the gas-phase reaction InF3(NH2Me) → InF3 + MeNH2 / r²SCAN-D4//PBE0-D3(BJ) (remark: this method missed its lab check) / bond dissociation enthalpy at 298 K 151.6 kJ/mol
bare Mo(110) surface, ordered monolayer of the sulfonic acid C8H18O3S (R-SO3H → RSO3* + ½ H2, R = octyl) / r²SCAN+rVV10 on rev-vdW-DF2 geometries (remark: not checked against measurements; a small difference, which magnifies errors) / reaction energy per added molecule (on going from 3.58 to 4.09 per nm², negative if favourable) -3.7 eV / reaction energy per added molecule (on going from 4.09 to 4.77 per nm², negative if favourable) -3.9 eV